Simulation summary

formula	symmetry	case	functional	remark	result
MnNd₂O₄	Fmmm	at the lattice parameters of Nd₂CoO₄	PBEsol	-	density of states within about 0.4 eV of the Fermi level 1.639 states/eV per atom
Ta4RuS8	P-3m1	+3% biaxial strain in the (0001) plane	LDA (VWN)	-	density of states within about 0.4 eV of the Fermi level 0.486 states/eV per atom
MnNb₄C₂S₄	P2/m	ε_[100] = +3%, uniaxial	WC	-	density of states within about 0.4 eV of the Fermi level 0.460 states/eV per atom; spin polarisation near the Fermi level -11.24 %; largest spin moment on one atom 1.952 μB
V₂Cs₄S₅	Cm	-	optB88-vdW	doubtful	density of states within about 0.4 eV of the Fermi level 0.371 states/eV per atom; spin polarisation near the Fermi level 84.93 %
ordered Zr₀.₅Hf₀.₅GeS₄	Immm	-	PBE	-	density of states within about 0.4 eV of the Fermi level 0.205 states/eV per atom
GeTi5C5Sn	Cm	-	PBE	-	density of states within about 0.4 eV of the Fermi level 0.358 states/eV per atom
ordered CoGe₀.₂₅Si₀.₇₅	P2₁	ε_[010] = +1.2%, uniaxial	PBEsol	-	density of states within about 0.4 eV of the Fermi level 0.585 states/eV per atom; energy relative to the unstrained cell 1.041 meV/atom; uniaxial stress, positive in tension 2.497 GPa
Ba3Ag2	R-3	+1% uniaxial strain along [11-20]	PW91	-	density of states within about 0.4 eV of the Fermi level 0.836 states/eV per atom
Ag₅In₃O₄	C2/m	under 4 GPa pressure	PBE	-	density of states within about 0.4 eV of the Fermi level 0.226 states/eV per atom
Mo3ReS8	Pmm2	-	GFN1-xTB (tight binding)	doubtful: it relaxed to a cell whose proportions differ from the given one's by over 8%	density of states within about 0.4 eV of the Fermi level 0.273 states/eV per atom
titanium (Ti)	Fm3̄m	-	LDA	-	density of states within about 0.4 eV of the Fermi level 1.565 states/eV per atom
ZrSi₇C₄Ge₄	P3m1	-	rev-vdW-DF2	-	density of states within about 0.4 eV of the Fermi level 0.304 states/eV per atom